First-principles data

According to r2SCAN meta-GGA, the (11-20) surface of BaSrCaMgSi2O8 (space group P3m1) has an ionization potential of 5.97 eV.
According to r2SCAN meta-GGA, a LuGaO3(11-20) slab (space group P6_3cm) has an ionization potential of 6.21 eV.
At the r2SCAN meta-GGA level, a SrZrN2(10-10) slab (space group P6_3/mmc) shows an ionization potential of 2.13 eV.
According to r2SCAN meta-GGA, a K3TaO4(110) slab (space group Pmn2_1) has an ionization potential of 4.28 eV.
According to r2SCAN meta-GGA, an ordered W0.5Mo0.5S2(001) slab (space group Pnma) has an ionization potential of 5.59 eV.
At the r2SCAN meta-GGA level, a Tl2GeO3(110) slab (space group C2/c) shows an ionization potential of 5.22 eV.
At the r2SCAN meta-GGA level, the (100) surface of RuSeS (space group P213) shows an ionization potential of 5.16 eV.
At the r2SCAN meta-GGA level, a CaLaLuHfO6(010) slab (space group Pc) shows an ionization potential of 6.05 eV.
According to r2SCAN+rVV10, an AcTaO4(010) slab (space group C2/c) has an ionization potential of 6.67 eV.
At the r2SCAN meta-GGA level, a GeSi2N4(10-10) slab (space group P6_3/m) shows an ionization potential of 5.34 eV.
According to r2SCAN+rVV10, an ordered ZnSn0.5Si0.5N2(010) slab (space group Pmn2_1) has an ionization potential of 5.43 eV.
According to r2SCAN meta-GGA, a Rb7Er6IrS14(3-1-24) slab (space group R-3) (remark: 4f levels left out) has an ionization potential of 3.76 eV.
At the r2SCAN meta-GGA level, an ordered WSe0.5S1.5(0001) slab (space group P6_3/mmc) shows an ionization potential of 5.49 eV.
At the r2SCAN+rVV10 level, a PbPa2O6(0001) slab (space group P-31m) shows an ionization potential of 6.01 eV.
According to r2SCAN+rVV10, a CdInSbTe(11-20) slab (space group R3m) has an ionization potential of 5.11 eV.
According to r2SCAN meta-GGA, a Sr3MgSi2O8(310) slab (space group C2/c) has an ionization potential of 6.03 eV.
At the r2SCAN meta-GGA level, a vaterite-type YBO3(010) slab (space group C2/c) shows an ionization potential of 6.37 eV.
According to r2SCAN meta-GGA, a CoPSe(001) slab (space group Pbca) (no spin) has an ionization potential of 5.07 eV.
At the r2SCAN meta-GGA level, the (011) surface of ScAlTiO5 (space group Pnma) shows an ionization potential of 6.25 eV.
At the r2SCAN meta-GGA level, the (100) surface of HfSn4O10 (space group Pmma) shows an ionization potential of 7.67 eV.
According to r2SCAN meta-GGA, a BaCa6O(PO4)4(11-20) slab (space group R-3m) has an ionization potential of 3.77 eV.
According to r2SCAN meta-GGA, a Ca2Hf3O8(201) slab (space group P-1) has an ionization potential of 6.14 eV.
According to r2SCAN meta-GGA, the (110) surface of Al2MoO6 (space group P42/mnm) has an ionization potential of 7.48 eV.
At the r2SCAN meta-GGA level, a LuAgSe2(100) slab (space group Pnma) shows an ionization potential of 6.11 eV.
At the r2SCAN meta-GGA level, the (100) surface of In2Cr3O12 (space group Pbcn) (no spin) shows an ionization potential of 8.13 eV.
According to r2SCAN+rVV10, a TlBiO3(010) slab (space group Pcca) has an ionization potential of 4.34 eV.
When CdSe (phase not stated) is measured, the ionisation energy is 6.62 eV (single crystal, (110) face, 1x1 surface). According to r2SCAN meta-GGA, a cubic CdSe(110) slab (space group F-43m) has an ionization potential of 5.96 eV.
At the r2SCAN meta-GGA level, a KBaSnTaO6(110) slab (space group F-43m) shows an ionization potential of 6.34 eV.
According to r2SCAN meta-GGA, a Sc2Zr3N6(10-1) slab (space group C2/m) has an ionization potential of 4.20 eV.
At the r2SCAN+rVV10 level, a Cs2NbI4F2(101) slab (space group I4/mmm) shows an ionization potential of 5.28 eV.
According to r2SCAN meta-GGA, a CaHfTeO6(010) slab (space group Pna2_1) has an ionization potential of 6.84 eV.
At the r2SCAN+rVV10 level, a Li2CuI3(310) slab (space group Cmc2_1) shows an ionization potential of 5.35 eV.